Calculated properties

Q: What does PBEsol+DMFT give for a film, in (10-10) orientation, of ScCoGe (about 11 Å thick (on the ordered crystal's own axes))?
A: The long-time d-shell moment in the paramagnet (maximum over sites) is 0.378 Bohr magnetons, the maximum short-time (τ = 0) d-shell moment is 1.479 Bohr magnetons and the quasiparticle mass enhancement factor m*/mb is 1.374.

Q: What does r²SCAN give for a neutral vacant oxygen site (VO) in YAgPd6O8 (Pm-3) (32-atom cell, from the pure elements)?
A: The ΔEf is 2.90 eV.